First-principles data

formula, system, functional, remark, O 1s XPS binding energy shift (initial-state approximation) referenced to the mean of all O sites in the defect-free film [eV], "initial-state contribution to the O 1s binding energy shift, referenced to the same atom with no defect present [eV]"
a-InGaZnO4 (cooling rate 270 K/ps), "O atom (bonded to 2 Ga and 1 Zn; 1.97 Å from the defect) at interstitial H (charge -1; as a hydroxyl; nearest metals Zn at 2.4 Å, Ga at 2.4 Å, Ga at 2.5 Å, In at 2.7 Å and Zn at 2.7 Å)", r²SCAN, "not checked against measurements; a learned potential made the glass; the structure isn't a minimum in HSE06; it may ionize in a larger cell; metals trap two of the electrons, and in HSE06 such forms are almost never as stable as charge +1; without the cell's charged background, about 0.2 eV higher per unit of positive charge; with the core hole its sign may differ", 0.25, -0.16